DFT results

r2SCAN predicts that LiSr2AgO4 [P4/mmm] (-1.5% uniaxial strain along [001]) (remark: without LO-TO splitting) has a highest zone-center phonon frequency of 580 cm⁻¹.
BEEF-vdW predicts that ScRh3 [Pm-3m] has a density of states within about 0.2 eV of the Fermi level of 0.912 states/eV per atom and a mean Fermi velocity of 3.959 10⁵ m/s.
MACE-MPA-0 (machine-learned potential) predicts that CuMgZnAlTe4 [I-4] has a formation energy of -0.52 eV per atom.
HSE06 gives La4Y2SnSiC2 [#139] a bulk modulus of 73 GPa.